[r2SCAN+D3(BJ)] 1T-TiSe2, at 4 GPa, started as P-3c1 (remark: doubtful): density of states within about 0.4 eV of the Fermi level = 0.274 states/eV per atom
[LDA] CoTaGe in P4222: density of states within about 0.4 eV of the Fermi level = 0.583 states/eV per atom